{"formula": "initially bare Ge(100), with buckled dimers (p(2×2)), then modified (added F: 1.6 per nm²)", "case": "recoil ejection of F from the surface, kick along the outward normal to the F atom, which has 1 F-Ge bond to the surface and is outermost, 1.28 nm² cell at 0 K, one trajectory after a recoil of 5.173 eV", "xc": "r2SCAN molecular dynamics", "mag. moment on the F (atomic spheres, 7.8 fs) [μ_B]": 0.00, "mag. moment on the F (atomic spheres, 17.3 fs) [μ_B]": 0.00, "mag. moment on the F (atomic spheres, 27.1 fs) [μ_B]": 0.34, "mag. moment on the F (atomic spheres, 41.23 fs) [μ_B]": 0.46, "mag. moment on the F (atomic spheres, 57.56 fs) [μ_B]": 0.51}